Simulation summary

We ran PET-MAD-S 1.6 (machine-learned potential) on LaCuIn [No. 194] (remark: doubtful: the cell's symmetry or starting geometry may have kept it from a lower structure) and found that its volume is 24 Å³ per atom.

We ran PBEsol on La₂PbZrO₆ [No. 146] and found that its volume is 16 Å³ per atom.

When RuGe2 [I4/mcm] is calculated with vdW-DF-cx, the volume is 16 Å³ per atom.

We ran r2SCAN on ordered YP₀.₈Sb₀.₂ [No. 166] (biaxial ε_∥ = -3%, (101̄0) plane) and found that its volume is 23 Å³ per atom.